Computed values

At the HSE06 on r²SCAN geometries level, Si-site In at a full 60° dislocation in cubic Si (space group #227) (Burgers vector 1/2⟨110⟩, line along ⟨110⟩, glide plane (111), core structure: glide set, with a 5/7 ring and its core atoms paired along the line, one defect per 15.4 Å of line) (remark: the same calculation in r2SCAN missed its lab check) shows a binding energy to the dislocation (positive = attractive) at a Fermi level 0.23 eV above the VBM of 1.24 eV and a binding energy to the dislocation (positive = attractive) at a Fermi level 0.73 eV above the VBM of 1.24 eV.

According to PBEsol, the band of the antisymmetric Si-O stretch of O bonded to two Si (one mode per cell) at the reacting site after the step O-H* + SiHCl3 → O-SiHCl2* + HCl on a-SiO₂ (4.1 OH/nm²) (1.5 nm² per periodic cell) (remark: not checked against measurements; one small patch, and a learned potential made the glass; the product may have lower forms; rough, from few k-points) has an infrared band strength per cell, summed over the two in-plane axes of 320 km/mol.

According to r²SCAN with semicore states, an O atom (bonded to 2 Ga and 1 Zn at 1.85 to 2.11 Å) in amorphous form of InGaZnO₄ (defect-free, melt-quenched sample 3) (remark: such values missed their lab check; a learned potential made the glass) has a C_Q(¹⁷O) of 4.95 MHz.

At the ωB97X-D3(BJ) level, gaseous Al(NEtMe)3⁺ (doublet, cation of: tris(ethylmethylamido)aluminium) shows a Hirshfeld charge of the aluminum atom of 0.61 e, a least positive Hirshfeld charge on one ethylmethylamido ligand of -0.07 e, a most positive Hirshfeld charge on one ethylmethylamido ligand of 0.51 e, a Hirshfeld atomic spin population of aluminum of 0.03, a lowest Hirshfeld spin population on one ethylmethylamido ligand of 0.01 and a highest Hirshfeld spin population on one ethylmethylamido ligand of 0.94.

According to a collision-limit estimate on r²SCAN-D4//PBE0-D3(BJ) with Lindemann falloff, the gas-phase reaction AlH2Cp → AlHCp + H (remark: not checked against measurements) has a decadic logarithm of the maximum rate coefficient in s⁻¹ at 300 °C in 100 Pa of N₂ of -12.1.

According to LAK, oxygen vacancy in TiN(001)/m-HfO₂(010)/TiN(001) stack (+7.5 O/nm²) (interface #1, 1.6 Å from the electrode's outermost atomic layer, first shell of 1 Hf and 1 Ti, 9.4×10¹³/cm²) (remark: one site in one model; only metastable here) has a defect-to-electrode electron transfer (Bader charge analysis) of 0.91.

According to B3LYP-D4/C-PCM, the first transition state for B-O bond cleavage by HF with H₃O⁺ in the B₂O₃ cluster model B(OH)₂-OB(OH)₂ in water (3 further explicit waters, etchant at 1 mol/L, its parts already together, associative path; at this point: B-F forms and 3 H transfers) has a B(central)–O(leaving) bond length of 1.396 Å, an unsigned wavenumber of the imaginary mode of 398 cm-1, a length of the forming B–F bond of 1.909 Å and a bond angle between the attacking and departing groups of 99 degrees.

According to r²SCAN + Boltzmann transport with a constant mean free path, hexagonal NaTl (space group #194) (r2SCAN-relaxed structure) (remark: not checked against measurements) has an orbital contribution to the transverse MR ratio (3-axis avg., B·λ = 100 T·nm) of 3.3 %, an orbital contribution to the transverse MR ratio (3-axis avg., B·λ = 1000 T·nm) of 97 %, an orbital Δρ/ρ (B ∥ I, three-axis average, Bℓ = 100 T nm) of 0.69 % and an orbital Δρ/ρ (B ∥ I, three-axis average, Bℓ = 1000 T nm) of 7.3 %.